{"compound": "hydroxylated wurtzite ZnO(0001), with 5.6 bridging OH per nm²", "system": "reaction O-H* + Zn(iPr)2 → O-Zn(iPr)* + C3H8 (first ligand exchange), 1.08 nm² cell", "method": "transition-state theory on rev-vdW-DF2//r2SCAN+rVV10", "remark": "r2SCAN+rVV10 missed its lab check on barriers; a barrierless path may exist; a lower path may exist; the polar slab has an unscreened field", "common logarithm of the rate constant in s⁻¹ for the adsorbed reactant to cross the barrier at 100 °C": 8.4, "common logarithm of the rate constant in s⁻¹ for the adsorbed reactant to cross the barrier at 200 °C": 9.4, "common logarithm of the rate constant in s⁻¹ for the adsorbed reactant to cross the barrier at 300 °C": 10.0, "common logarithm of the rate constant in s⁻¹ for the adsorbed reactant to cross the barrier at 400 °C": 10.4}
{"compound": "gaseous IrOCl2", "system": "name: dichlorooxoiridium", "method": "binary-encounter-Bethe (BEB) theory on G0W0 levels//ωB97X-D3(BJ)", "remark": "not checked against measurements", "maximum total EI cross section [Å²]": 13.7, "electron energy at the peak of the ionisation cross section [eV]": 76}
{"compound": "Nb(110) + 0.8 F nm⁻² (terrace)", "system": "etch step *NbF4 + *F → NbF5(g) (the Nb is an adatom, and takes F from the terrace), 1.23 nm² supercell", "method": "r2SCAN+rVV10", "remark": "not checked against measurements; a higher saddle may lie on the way", "ΔE‡ [eV]": 0.72}
{"compound": "CH3Br adsorbed on Si-terminated Mo5Si3(110)", "method": "detailed balance with unit sticking on rev-vdW-DF2", "remark": "this method missed its lab check on binding energies", "common logarithm of the desorption rate coefficient k_des in s⁻¹ at 200 °C": 9.4, "common logarithm of the desorption rate coefficient k_des in s⁻¹ at 300 °C": 10.4, "common logarithm of the desorption rate coefficient k_des in s⁻¹ at 400 °C": 11.0}
{"compound": "amorphous indium gallium zinc oxide with an atomic ratio of In:Ga:Zn = 5:1:6", "system": "O atom (neighbours Zn at 2.01 Å (which has 4 O), In at 2.09 Å (4 O), In at 2.24 Å (5 O), In at 2.28 Å (6 O); 2.61 Å from the defect) at an O vacancy (charge 0; the missing O was bonded to 3 In and 1 Zn; nearest metals Zn at 1.6 Å, In at 2.1 Å, In at 2.3 Å, In at 2.8 Å and In at 2.9 Å)", "method": "DFT-r2SCAN", "remark": "not checked against measurements; a learned potential made the glass; with the core hole its sign may differ", "initial-state oxygen 1s core-electron binding energy minus its mean value in the film without defects [eV]": 0.65, "initial-state oxygen 1s core-electron binding energy minus that of the same atom without the defect [eV]": 0.40}
{"compound": "α-Al2O3", "system": "complex formed by substitutional chlorine on the oxygen site and substitutional lanthanum on the aluminum site, charge 0, spin 1/2, about C1 symmetry, nucleus: Al with 6 O at 1.85 to 2.11 Å, 2.95 Å from the atom with the most spin", "method": "r2SCAN on HSE06 geometries", "remark": "this charge is never the stable one; the isotropic part lacks core polarization", "²⁷Al Fermi contact coupling A_iso [MHz]": 500, "b(²⁷Al) = (A∥ − A_iso)/2 [MHz]": 14.4}
{"compound": "α-Ga2O3 (R-3c) with 1.56 at.% of the Ga sublattice occupied by Sn (6.5×10^20 cm^-3)", "system": "periodically repeated neutral dopants, lattice constants fixed at the undoped r2SCAN values, no SOC", "method": "LAK on r2SCAN geometries", "remark": "the same calculation in HSE06 missed its lab check", "computed change in the gap between the host-like VBM and CBM on doping [eV]": -0.038}
{"compound": "4H-SiC", "space_group": "P6_3mc, #186", "system": "substitutional silver on the silicon site, 4H polytype, charge -1, spin 1, on the hexagonal site of Si, about C3v symmetry, nucleus: Si with 4 C at 1.81 to 1.90 Å, 3.31 Å from the atom with the most spin, mean of 3 alike", "method": "r2SCAN on HSE06 geometries", "remark": "the isotropic part lacks core polarization", "isotropic part of the ²⁹Si hyperfine tensor [MHz]": -4.69, "anisotropic HF interaction constant b for ²⁹Si (defined by A∥ = a + 2b) [MHz]": -0.48}
{"compound": "HfO2", "system": "knocked-on hafnium atom, monoclinic baddeleyite, a < b < c, β = 99°, bonded to 7 O, 192-atom supercell at 0 K, recoil along [-1 -0.09 0.02], 47° from pointing at a bonded neighbour, impact parameter 0.8 Å to the O atom 3.5 Å ahead, single trajectory at 51.4 eV recoil energy", "method": "r2SCAN molecular dynamics", "kinetic energy of the primary knock-on atom at 92.08 fs [eV]": 0.85, "kinetic energy of the primary knock-on atom at 137.9 fs [eV]": 0.45, "kinetic energy of the primary knock-on atom at 207.88 fs [eV]": 1.87, "kinetic energy of the primary knock-on atom at 308.63 fs [eV]": 0.88, "kinetic energy of the primary knock-on atom at 462.38 fs [eV]": 0.16, "kinetic energy of the primary knock-on atom at 694.87 fs [eV]": 0.02}
{"compound": "F diffusion along the (10-12)[1-210] symmetric tilt grain boundary in hcp Ru", "method": "RPBE", "remark": "the same calculation in r2SCAN missed its lab check", "F–V pair migration energy along [1-210] (Ru sites) [eV]": 1.99, "F–V pair migration energy along [10-1-1] (Ru sites) [eV]": 2.60, "barrier to interstitial diffusion of F along [1-210] [eV]": 0.54, "barrier to interstitial diffusion of F along [10-1-1] [eV]": 2.54}
{"compound": "AlN", "space_group": "P6_3mc, #186", "system": "cleavage along a (10-10) plane decorated with Fe interstitials, hexagonal wurtzite, iron sheet concentration 1.62 atoms per nm² or 1 for every 4 primitive 2D cells, uncharged cell, split between atomic planes spaced 1.79 Å, each surface exposing both Al and N", "method": "DFT-r2SCAN", "remark": "not checked against measurements; may depend on the slab's thickness", "change in relaxed work of separation per Fe atom (bulk-to-surface segregation energy, negative if embrittling) [eV]": -4.70, "relative change in relaxed W_sep vs. the pure crystal [%]": -25.2, "energy per unit cross-sectional area to cleave into two relaxed surfaces [J/m2]": 3.62}
{"compound": "a-SiO2 with 2.1 OSiMe3/nm² and 2.1 OH/nm²", "system": "C atom (in C7H6O; bonded to H, O and C, and to C of the surface) of reacted benzaldehyde (turned into C8H9O (with CH3 from the slab, on Si)), at a coverage of 0.69/nm²", "method": "HSE06 ΔSCF on r2SCAN+rVV10 geometries", "remark": "not checked against measurements; one small patch, and a learned potential made the glass; the surface is metastable, as it has a lower form; other products may be lower", "core-level C 1s binding-energy shift (relative to C bonded to H, O and C in gaseous benzaldehyde) [eV]": -1.71}
{"compound": "Rh (fcc) sigma-7 (321)[-111] symmetric tilt grain boundary with Ag solute", "system": "most open Rh substitutional site, solute coverage 1/0.81 nm⁻²", "method": "DFT-r2SCAN", "remark": "this method missed its lab check", "solute segregation energy, referenced to a substitutional site in bulk Rh (negative values favour segregation) [eV]": -0.22}
{"compound": "monoclinic ZrO2", "space_group": "P2_1/c, #14", "system": "complex formed by substitutional gallium on the zirconium site and substitutional hafnium on the zirconium site, charge 0, spin 1/2, about C1 symmetry, nucleus: Hf with 7 O at 2.04 to 2.27 Å, part of the defect, 5.76 Å from the atom with the most spin", "method": "DFT-HSE06", "remark": "a lower, rearranged state exists", "N↑ − N↓ in the atom's Voronoi cell [electrons]": 0.000}
{"compound": "interfacial Pd at coincident Cu(001)/TiN(001)", "system": "solute on an Cu site, 3.0 Å from the interface, 0.83 nm²/solute, 13:9 matched surface cells, rotated 33.7°, TiN strained by 1.5%/1.5%", "method": "DFT-r2SCAN", "remark": "not checked against measurements; an idealized interface, with no sites tried inside the TiN", "solute segregation energy, referenced to a substitutional site in bulk Cu (negative values favour segregation) [eV]": -0.12}
{"compound": "one H2 molecule on free-standing graphene with a trivacancy", "method": "HSE06-D3(BJ) on r2SCAN+rVV10 geometries", "remark": "r2SCAN+rVV10 missed its lab check on the few such cases measured; the molecule can also react with the sheet", "energy of physisorption (negative if energetically favourable) [eV]": -0.062}
{"compound": "bare W-terminated WC(0001)", "system": "etch step CHF3(g) → CHF2 (on 3 W) + F (on 3 W) (CHF3 breaking its C-F bond), 0.88 nm² supercell", "method": "r2SCAN+rVV10", "change in zero-point energy from the adsorbed state to the transition state [eV]": -0.10, "ZPE correction to ETS (referenced to separated reactants) [eV]": -0.08, "zero-point vibrational energy correction to the adsorption energy before reaction [eV]": 0.01, "zero-point energy correction to the reaction energy, from separated reactants to product [eV]": -0.11}
{"compound": "polar Pca2₁ phase of HfO2 with 6.25 cat.% Y and 6.25 cat.% Ta", "system": "(001) film with εxx = εyy = +2% in the film plane, one Hf28Y2Ta2O64 SQS supercell, homogeneous reversal, former spacer layers carrying the polarization afterwards and former polar layers acting as spacers", "method": "r2SCAN+rVV10", "average relative displacement of anions and cations on polarization reversal [Å]": 0.521, "path-averaged effective charge of an anion [e]": -1.87}
{"compound": "single F-for-O substitution in an amorphous oxide with cation composition In:Ga:Zn = 2:1:2", "system": "O site originally coordinated by two Zn at 2.00 and 2.10 Å and two In at 2.15 and 2.18 Å", "method": "DD-PBE0", "remark": "a learned potential made the glass; not checked against measurements; one site in one model; includes a lasting rearrangement of the glass", "charge-state transition level (1+/1-) under the CBM [eV]": -1.11}
{"compound": "amorphous In-Ga-Zn oxide (In:Ga:Zn = 2:3:1)", "system": "Ga atom (bonded to 4 O; 1.98 Å from the defect) at an O vacancy (charge +2; the missing O was bonded to 2 Ga and 1 Zn; nearest metals Ga at 2.0 Å, Zn at 2.1 Å, Zn at 2.7 Å, Ga at 3.2 Å and Ga at 3.2 Å)", "method": "DFT-r2SCAN", "remark": "not checked against measurements; a learned potential made the glass; includes a lasting rearrangement of the glass; without the cell's charged background, about 0.2 eV higher per unit of positive charge; with the core hole its sign may differ", "initial-state gallium 1s core-electron binding energy minus its mean value in the film without defects [eV]": 0.61, "initial-state gallium 1s core-electron binding energy minus that of the same atom without the defect [eV]": 0.57}
{"compound": "acetic acid-assisted hydrolysis of the Si-N bond of Si(NHSiH3)2F-NHSiH3 (a cluster model of silicon nitride) in aqueous solution", "system": "with 3 extra explicit water molecules and 1 M etchant, via an associative route", "method": "r2SCAN-D4/SMD//B3LYP-D4", "remark": "this method missed its lab check; ωB97M-V's Si-N barriers are far below those from measured etch rates", "Gibbs free energy barrier at 25 °C (largest rise from the reactants or any preceding minimum) [kJ mol⁻¹]": 39.2, "log10 of the per-bond transition state theory rate in s⁻¹ at 25 °C in 1 M etchant": 5.9}
{"compound": "amorphous In-Ga oxide (In:Ga = 1:2)", "system": "O atom (bonded to 1 In and 3 Ga; 3.43 Å from the defect) at an O vacancy (charge +2; the missing O was bonded to 2 In and 1 Ga; nearest metals Ga at 2.1 Å, In at 2.2 Å, In at 2.4 Å, Ga at 2.9 Å and Ga at 3.4 Å)", "method": "DFT-r2SCAN", "remark": "not checked against measurements; a learned potential made the glass; without the cell's charged background, about 0.2 eV higher per unit of positive charge; with the core hole its sign may differ", "initial-state oxygen 1s core-electron binding energy minus its mean value in the film without defects [eV]": -0.24, "initial-state oxygen 1s core-electron binding energy minus that of the same atom without the defect [eV]": -0.35}
{"compound": "Ge4SeS3", "space_group": "P-1, #2", "system": "substitutional aluminum on the germanium site, ordered-alloy cell, site 2i, S coordination number 3, mean interatomic distance to these S atoms 2.44 Å", "method": "G₀W₀@r2SCAN + r2SCAN+rVV10 relaxation energies", "remark": "a charge may not be stable; not converged with the cell's size; not checked against measurements", "acceptor ionization energy (0/1-) [eV]": 0.91}
{"compound": "MgSiO3 in non-crystalline form", "system": "one Ne atom, at one cell's bottleneck, in a ring of 3 Mg, 3 Si and 6 O atoms, centred 1.63 Å from the nearest atom of the undisturbed glass, closest contact Ne to O 2.33 Å, at the transition state", "method": "r2SCAN+rVV10", "remark": "a learned potential made the glass; bonds of the glass change", "highest harmonic frequency of the guest (host atoms fixed) [1/cm]": 320, "2nd highest harmonic frequency from the guest-only partial Hessian [1/cm]": 140}